DFT results

With PBEsol ΔSCF on r²SCAN+rVV10 geometries, we obtain for a surface Hf atom (bonded to 4 O and 2 F, and to Cl of the adsorbate; 1.0 Å below the adsorbate-free surface's top heavy atom) beside intact adsorbed SiMe3Cl on monoclinic HfO$_{2}$(001) after fluorination, with 7.6 F atoms/nm² in bridge sites (areal coverage of 0.95 per square nanometer) (remark: its lab check passed, but had no case like this; one of several forms of this termination; the surface is metastable, as it has a lower form; at best metastable, as a reacted form is lower; less sure for a transition metal in a compound) a Hf 4f7/2 binding energy shift relative to the substrate peak of 0.11 eV.
Calculations on Zn at the Al position paired with interstitial H in alpha-Al$_{2}$O$_{3}$ (lowest-energy structure taken separately for each charge) with hybrid DFT (HSE06) (remark: not checked against measurements) yield a formation energy change ΔE$_{form}$ of the defect in charge state 0 for a -1.5% hydrostatic change in cell volume of 180 meV, a formation energy change ΔE$_{form}$ of the defect in charge state 0 for a +1.5% hydrostatic change in cell volume of -178 meV, an E$_{form}$(ε$_{biax}$ = -2%) − E$_{form}$(ε$_{biax}$ = 0), (001) plane, q = 0 of 408 meV, an E$_{form}$(ε$_{biax}$ = +2%) − E$_{form}$(ε$_{biax}$ = 0), (001) plane, q = 0 of -406 meV, an E$_{form}$(ε = -1%) − E$_{form}$(ε = 0), uniaxial σ ∥ [100], q = 0, lowest-energy orientation of 49 meV and an E$_{form}$(ε = +1%) − E$_{form}$(ε = 0), uniaxial σ ∥ [100], q = 0, lowest-energy orientation of -111 meV.